First-principles data

Within DFT (PBE), a neutral native sulfur interstitial in SnZr2HfS8 [C2/m] (24-atom simulation cell) is found to have a maximum change in position of a host atom of 1.134 Å. A neutral H interstitial in Ta2O5 [Cmmm] (28-atom cell) was studied in DFT (PBE), where its maximum change in position of a host atom equals 0.405 Å. Within DFT (PBEsol), a neutral interstitial oxygen atom in Co2NiSi6 [P-3m1] (36-atom simulation cell) is found to have a maximum change in position of a host atom of 0.359 Å. Within DFT (PBEsol), a neutral interstitial hydrogen atom in Al2Ga3P4As [Cm] (30-atom simulation cell) is found to have a maximum change in position of a host atom of 0.932 Å. Within DFT (PBEsol), a neutral interstitial boron atom in C49-titanium disilicide (30-atom simulation cell) is found to have a maximum change in position of a host atom of 0.239 Å. A neutral interstitial hydrogen atom in 2H-copper indium oxide [P6_3/mmc] (32-atom simulation cell) was studied in DFT (PBEsol), where its maximum change in position of a host atom equals 0.176 Å. Within DFT (PBEsol), a neutral Al interstitial in Al4PN3 [P-43m] (32-atom cell) is found to have a maximum change in position of a host atom of 1.282 Å. A neutral native molybdenum interstitial in MoWSSe3 [P3m1] (24-atom simulation cell) was studied in rev-vdW-DF2, where its maximum change in position of a host atom equals 1.025 Å.